DFT results

formula, space group, system, theory, remark, result
"C solute occupying an interstitial site at a Σ75 (3 4̄ 0)/(2 1̄1 10) asymmetric boundary in bcc Mo, θ = 52.2°", -, "MLIP stability rank 87/140 (rank 1 most stable), solute coverage 0.67 atoms/nm²", RPBE, not checked against measurements, segregation energy from its most stable site in bulk Mo (negative if bound) -0.57 eV
a Si vacancy near the interface of Si3N4 on Si(001), -, "9.3 Å into the Si from interface 2, at a site bonded to 4 Si, Fermi level at the VBM of Si, against Si", HSE06, one site in one model; a nearby site is lower; a lower state of another sort isn't counted; not checked against measurements, formation energy (charge +2) 4.03 eV; formation energy (charge +1) 4.03 eV; formation energy (charge 0) 4.16 eV
the Σ3 (112)[1-10] symmetric tilt grain boundary in fcc Cu, -, -, RPBE, the same calculation in r2SCAN missed its lab check, grain boundary energy 0.533 J/m²
rutile germanium dioxide, #136, "V(O)–N(O) complex, charge +2, spin 1/2, about C2v symmetry, nucleus: Ge with 5 O at 1.85 to 1.87 Å and 1 N at 2.11 Å, 2.11 Å from the atom with the most spin", PBEsol on HSE06 geometries, -, quadrupole coupling eQVzz/h of ⁷³Ge 17.8 MHz; net spin on the atom (in its Voronoi cell) -0.005 electrons
ZnO:Ge (P6₃mc) with [Ge] = 8.8×10²⁰ cm⁻³ (2.08% of Zn sites), -, "regularly spaced neutral dopants, constrained to the pristine r2SCAN cell, no SO coupling", LAK on r2SCAN geometries, the same calculation in HSE06 missed its lab check, rise of the absorption edge (undoped host with as many electrons in rigid bands) 1.615 eV; optical effective mass (undoped host with as many electrons in rigid bands) 0.520 m_e; unscreened plasma energy (undoped host with as many electrons in rigid bands) 2.16 eV
an N dangling bond (backed by two Ga and one Al) near the interface of Si3N4 on the polar faces of Al0.25Ga0.75N, -, "1.0 Å into the Al0.25Ga0.75N from interface 2, the N face, (000-1), of Al0.25Ga0.75N against Si3N4, total charge 0, reaction: N-H + H′2 → N-H′ + HH′", HSE06, "one path at one site in one model; an end point may not be fully relaxed; more than one step, with one saddle converged; not checked against measurements", energy of the transition state relative to the neutral passivated site alone and H2 in the gas 2.45 eV
perovskite SrTiO₃ with 4 Sr replaced by Ba in a supercell of 8 formula units, -, "one quasi-random cell, (001) film at -3% biaxial strain, space group P42mc, pseudocubic axes a ≤ b, single domain at 0 K and fixed strain", r2SCAN+rVV10 with PBEsol's Born charges and ε∞, "this method missed its lab check; for one orientation of the dopants; the cell is polar, so this may be a frozen ferroelectric's response; omits the quantum motion that keeps real SrTiO3 non-polar", mean static permittivity 48.1; static permittivity normal to the film 22.5; static permittivity along a 60.9; static permittivity along b 60.9; static permittivity along c 22.5
gas-phase dissociative ionization e⁻ + SnCl2(NCMe) → SnCl(NCMe)⁺ + Cl + 2 e⁻, -, NCMe: acetonitrile, PBE0-D3(BJ)//ωB97X-D3(BJ), not checked against measurements, thermochemical threshold energy at 0 K 9.94 eV
amorphous In-Ga-Zn oxide (In:Ga:Zn = 2:1:2), -, "O atom (bonded to 2 In and 1 Zn; 2.81 Å from the defect) at an O vacancy holding one H (charge +1; as H on metal; the missing O was bonded to 1 In, 1 Ga and 1 Zn; nearest metals Ga at 1.8 Å, Zn at 1.9 Å, In at 2.2 Å, In at 3.5 Å and Ga at 3.5 Å)", r2SCAN, "not checked against measurements; a learned potential made the glass; without the cell's charged background, about 0.2 eV higher per unit of positive charge; with the core hole its sign may differ", initial-state O 1s binding-energy shift (relative to its element's mean in the defect-free film) -0.74 eV; initial-state O 1s binding-energy shift (relative to the same atom without the defect) 0.15 eV
a-Si₃N₄ with 4.3 NH₂/nm² and 4.3 NH/nm², -, "reaction [C2H3O2]* + Mo(MeCp)(CO)2(NO) → [C2H3O2]Mo(MeCp)(CO)(NO)* + CO (Mo(MeCp)(CO)2(NO) = dicarbonyl(methylcyclopentadienyl)(nitrosyl)molybdenum) at a full inhibitor layer of acetic acid (bound by AcOH + NH2* → C2H3O2* + NH3; 4.3 per nm²), less one molecule per cell,, 1.16 nm² supercell", HSE06-D3(BJ)//r2SCAN+rVV10, not checked against measurements; its edge-sharing tetrahedra may be unusually reactive; one patch of a glass that a learned potential made; the slab has a lower form, transition-state energy (relative to the separated reactants) 0.90 eV; activation barrier (from the adsorbed state) 1.80 eV; reaction energy (from the separated reactants to the adsorbed products) 0.43 eV; reaction energy (from the separated reactants to the separated products) 0.72 eV
GaAs (gallium arsenide), -, "As(Ga), N↑ − N↓ equivalent to 1 μB at q = +1 and 0 μB at q = 0", r2SCAN, this level is far from its measurements; such energies were too low in their lab check, vertical emission energy if radiative (electron capture at charge +1) 0.26 eV; vertical photoionization energy (electron release from charge 0) 0.47 eV; vertical emission energy if radiative (hole capture at charge 0) 0.48 eV; vertical photoionization energy (hole release from charge +1) 0.70 eV
Rh(111) slab with adsorbed atomic C, -, -, RPBE//rev-vdW-DF2, the same calculation in rev-vdW-DF2 missed its lab check, formation energy (against CH4(g) and H2(g)) 1.76 eV